We ran HSE06 on the (001) surface of Ti5Co6Ni (Immm) (5.9 Å film) (remark: doubtful: it includes the strain energy of another functional's geometry) and found that its surface energy is 2.59 J/m2.
We ran r²SCAN on a (110)-oriented MgScPtAu surface (F-43m) (9.2 Å film) and found that its mean distance to the nearest neighbour is 2.739 Å, its distance between the film's outermost nuclei is 7.062 Å and its shortest distance between two atoms is 2.654 Å.
When a (110)-oriented CrAl<sub>4</sub> surface (I4/m) (9.1 Å film) is calculated with HSE06, the density of states within about 0.2 eV of the Fermi level is 0.458 states/eV per atom, the spin polarisation near the Fermi level is 10.27 % and the largest spin moment on one atom is 3.275 μB.
When neutral interstitial La (La<sub>i</sub>) in La<sub>12</sub>Y<sub>3</sub>Sc (P4/mmm) (32-atom cell) is calculated with r²SCAN, the density of states within about 0.4 eV of the Fermi level is 1.345 states/eV per atom.
We ran r²SCAN+D4 on Mg<sub>2</sub>ZnCd<sub>2</sub>O<sub>5</sub> (Cm) (remark: doubtful: it includes the strain energy of another functional's geometry) and found that its energy of mixing from Mg2Zn3O5 and Mg2Cd3O5 in the Imm2 structure is 3.827 meV/atom.
When a (001)-oriented GdBiO<sub>4</sub> surface (P2<sub>1</sub>/c) (11.6 Å film) is calculated with HSE06, the net moment is 1.17 μB/atom.
We ran r²SCAN on a neutral vacancy on the Mo sublattice (V<sub>Mo</sub>) (next to 12 Fe, 3 Mo and 1 Sc) in ScMo<sub>3</sub>Fe<sub>8</sub> (P3m1) (36-atom cell) (remark: doubtful) and found that its density of states within about 0.4 eV of the Fermi level is 0.825 states/eV per atom, its spin polarisation near the Fermi level is 12.43 %, its net spin moment of the cell is 53.7 μB and its largest spin moment on one atom is 2.692 μB.
When a Ni substitutional (Ni<sub>Sn</sub>) in alpha-tin (1 in 32) is calculated with MACE-MPA-0 (machine-learned potential), the substitution energy is 0.37 eV.
We ran HLE16 on a two-dimensional structure of MgMoF<sub>6</sub> (C2/m) (2 layers) and found that its ionization energy is 9.27 eV.
We ran BLYP on a film, in (110) orientation, of LaCu<sub>2</sub>SnSb (about 9 Å thick ({100} on the underlying tetragonal axes)) and found that its theoretical band gap is 0.00 eV.
When a (110) film of HfTiCu (about 11 Å thick, with Au for the outermost Cu) is calculated with HSE06 (remark: doubtful), the work function is 4.02 eV.
When InGaSe<sub>3</sub> (Cmc2<sub>1</sub>) is calculated with PET-OMat-S+D3(BJ) (machine-learned potential) (remark: without LO-TO splitting), the top optical phonon is 268 cm-1.
We ran PBEsol on B2 IrAl (remark: doubtful) and found that its density of states within about 0.4 eV of the Fermi level is 0.320 states/eV per atom.
We ran r²SCAN on a (11-20)-oriented Co<sub>3</sub>Zn surface (R-3m) (6.3 Å film) and found that its density of states within about 0.2 eV of the Fermi level is 0.651 states/eV per atom, its spin polarisation near the Fermi level is -46.10 % and its largest spin moment on one atom is 2.085 μB.
We ran LDA on La<sub>3</sub>Si<sub>2</sub>C<sub>2</sub> (I4/mmm) and found that its density of states within about 0.2 eV of the Fermi level is 0.673 states/eV per atom.
When As incorporated on the Sn sublattice (As<sub>Sn</sub>) in Cr3Si-type Mo<sub>3</sub>Sn (25% As) is calculated with BEEF-vdW, the density of states within about 0.4 eV of the Fermi level is 0.587 states/eV per atom.